Crystal & Space group & Method & Result \\
\hline
Rb$_{2}$Mn$_{3}$O$_{4}$ & C2/c & r2SCAN & computed band gap E$_{g}$ 1.2 eV \\
Hf$_{3}$ZrNi$_{2}$ & Fmm2 & PBE & net magnetic moment μ 0.0 Bohr magnetons per atom \\
ZrPb$_{8}$S & P3m1 & r2SCAN & net magnetic moment μ 0.0 Bohr magnetons per atom \\
MnSiF6 & P-31c & PBEsol, on the structure from r²SCAN+U, of the electrons alone & refractive index calculated with the PBEsol functional 1.498; PBEsol-calculated refractive-index anisotropy Δn 0.025 \\
FeS$_{3}$ & Pnnm & PBE & formation energy -0.3 eV/atom \\
pyrite-type MgSe2 & Pa-3 & DD-RSH-CAM with spin-orbit coupling & computed DD-RSH-CAM direct–fundamental gap difference E$_{g}$,dir − E$_{g}$ 0.22 eV \\
β-Ag$_{3}$SBr & - & r2SCAN & high-frequency dielectric constant ε$_{∞}$ (r2SCAN) 5.99 \\
Li5Co3O8 & R-3m & r2SCAN & density 4.49 g/cc; formation energy with respect to competing phases 7 meV per atom; cohesion energy 4.54 eV/atom; N(E$_{F}$) 0.28 per eV per atom \\